Computed values

Task: estimate the LDA against the same structure result for AlB2-type ThNi₂ (compare: structure).
Answer: LDA energy relative to the lower-energy structure reported for its trial 43 meV per atom

Task: estimate the LDA against the same structure relaxed again result for NiAs-type MgTe (compare: structure).
Answer: LDA energy relative to the lower-energy structure reported for its trial -17 meV per atom